First-principles data

| Crystal | System | Functional | Remark | Distance between the attacked Zn and the leaving O [Å] | Distance between the attacked Zn and the O of the molecule [Å] | Distance d(O–H) between the molecule's O and the H being transferred [Å] | d(O_leaving–H_transferred) [Å] |
|---|---|---|---|---|---|---|---|
| a-InGaZnO₄ | reaction Zn-O + CH3OH → Zn-OCH3 + H-O of one molecule with one Zn-O bond, at one 1.97 Å bond picked for a low transition state, with the attacked Zn bonded to 4 O, and the leaving O to 2 Zn and 2 In at angles of 84°, 113° and 166° to the bond, in the product | r²SCAN+rVV10 | a learned potential made the glass; other bonds change too | 2.53 | 2.04 | 1.72 | 0.99 |